At the HISS level, normal O site near the interface of an amorphous Al₂O₃ film on amorphous InGaZnO₄ (0.2 Å into the amorphous InGaZnO4 from interface 1, total charge +1, reaction: O-H → H on another O, sought towards the channel's middle) (remark: one path at one site in one model; not checked against measurements) shows a forward activation energy of 0.13 eV, a reverse reaction barrier of 0.39 eV and a total-energy change from initial to final state of -0.26 eV. At the HISS level, a Si dangling bond (backed by three N) near the interface of Si3N4 on GaN(1-100) (5.0 Å into the amorphous Si3N4 from interface 2, total charge 0, reaction: Si• + H2 → Si-H + H) (remark: one path at one site in one model; the bonds that change differ from those named; the released atom ends up bonded, not free; an end point may not be fully relaxed; not checked against measurements) shows a forward activation energy of 0.42 eV. At the r²SCAN level, near-interface V_O, SiO₂ on Si-strained Si₀.₇₅Ge₀.₂₅(001) (5.7 Å into the amorphous SiO2 from interface 1, total charge 0, reaction: Si-Si + H2 → Si-H + H-Si) (remark: one path at one site in one model; not checked against measurements) shows a forward activation energy of 1.67 eV, a reverse reaction barrier of 3.39 eV and a total-energy change from initial to final state of -1.72 eV. At the RPBE level, a regular Si-Si bond near the nitrided SiO₂/Si(001) interface (1.2 Å into the Si from interface 1, total charge 0, reaction: Si-Si + HCl → Si-Cl + H-Si) (remark: one path at one site in one model; a route with other bond changes is lower; more than one step, with one saddle converged; not checked against measurements) shows a forward activation energy of 1.93 eV and a reverse reaction barrier of 1.46 eV. According to HISS, an O vacancy near the interface of amorphous HfO2 on amorphous SiO2 (2.7 Å into the amorphous HfO2 from interface 1, total charge 0, reaction: the O vacancy + H2 → 2 H on its cations) (remark: one path at one site in one model; an end point may not be fully relaxed; more than one step, with one saddle converged; not checked against measurements) has a forward activation energy of 0.22 eV. At the HISS level, a Si3≡Si• dangling bond near the Al₂O₃/Si(001) interface (0.9 Å into the Si from interface 1, the upper (001) face of Si against Al2O3, total charge 0, reaction: Si-H → H in one of that atom's back bonds) (remark: one path at one site in one model; the same calculation in HSE06 missed its lab check) shows a forward activation energy of 1.95 eV, a reverse reaction barrier of 0.93 eV and a total-energy change from initial to final state of 1.02 eV. According to HISS, a Si dangling bond (three Si back bonds) near the interface of HfO₂/SiO₂/Si(001) (0.4 Å into the Si from interface 1, the upper (001) face of Si against SiO2, total charge +1, reaction: Si-H + H in a bond of the channel → bare Si + H2) (remark: one path at one site in one model; the same calculation in HSE06 missed its lab check) has a forward activation energy of 1.00 eV, a reverse reaction barrier of 0.51 eV and a total-energy change from initial to final state of 0.49 eV. At the HISS level, a Ge3≡Ge• dangling bond near the GeO₂/Ge(001) interface (1.5 Å into the Ge from interface 2, total charge +1, reaction: Ge-H + H on an anion → bare Ge + H2) (remark: one path at one site in one model; the reactants have a lower arrangement; not checked against measurements) shows a forward activation energy of 1.60 eV. At the HSE level, a C_3≡Si• defect near the interface of SiO₂ on the polar faces of 4H-SiC (0.8 Å into the 4H-SiC from interface 1, the Si face, (0001), of 4H-SiC against SiO2, total charge 0, reaction: Si-H + NH3 → Si-NH2 + H2) (remark: one path at one site in one model; the bonds that change differ from those named; more than one step, with one saddle converged; not checked against measurements) shows a forward activation energy of 1.83 eV and a reverse reaction barrier of 1.65 eV. At the r²SCAN level, V_O near the a-SiO₂/a-InGaZnO₄ interface, model 2 (1.2 Å into the amorphous InGaZnO4 from interface 1, total charge 0, reaction: the O vacancy + H2 → 2 H on its cations) (remark: one path at one site in one model; not checked against measurements) shows a forward activation energy of 1.09 eV. According to LC-ωPBE, an N-Si2 dangling bond near the polar Al₀.₂₅Ga₀.₇₅N/Si₃N₄ interfaces (3.3 Å into the amorphous Si3N4 from interface 2, the N face, (000-1), of Al0.25Ga0.75N against Si3N4, total charge 0, reaction: N• + H2 → N-H + H) (remark: one path at one site in one model; the released atom ends up bonded, not free; an end point may not be fully relaxed; more than one step, with one saddle converged; the reactants have a lower arrangement; not checked against measurements) has a forward activation energy of 0.60 eV. According to HISS, normal O site near the interface of an amorphous Al₂O₃ film on amorphous InGaZn₄O₇ (3.0 Å into the amorphous Al2O3 from interface 1, total charge +1, reaction: O-H → H on another O, sought towards the channel's middle) (remark: one path at one site in one model; not checked against measurements) has a forward activation energy of 0.18 eV, a reverse reaction barrier of 1.67 eV and a total-energy change from initial to final state of -1.49 eV.